Computed values

Formula	Theory	Work of separation (WoS) [J/m2]	d_min (film–substrate) [Å]	Interfacial dipole energy [eV]
SrHfO3(010) covered by Cs2HgO2(101)	r²SCAN+rVV10	1.07	2.12	-3.08